DFT results

Calculations on cubic perovskite PbCsF₃ with the Bethe-Salpeter equation (on r2SCAN's bands) yield a binding energy of the lowest singlet exciton by the Bethe-Salpeter equation of 0.419 eV, a height of the first bright exciton above the lowest singlet of 0.000 meV, a total oscillator strength of the first bright exciton of 2.44 per nm³ and a height of the lowest singlet exciton above the lowest triplet of 174.9 meV.
With r2SCAN+rVV10, we obtain for tetragonal LaPSeS₃ [I4₁cd, #110] a density of 3.76 g/cm³, an energy above competing phases of -2 meV/atom and a cohesive energy of 4.56 eV/atom.
With PBEsol, we obtain for tetragonal Sn₂AlPt₂ [P-4m2, #115] (wavelength: 633, thickness: 10) a least plasma energy over polarisations of 5.17 eV, a reflectance at 633 nm of 74 %, a plasmonic quality −ε1/ε2 at 633 nm of 1.42, a lightness L* of 85, a redness a* of 1 and a yellowness b* of 15.
With HSE06, we obtain for monoclinic GeCl₂ [C2/c, #15] a calculated least direct gap of 2.91 eV.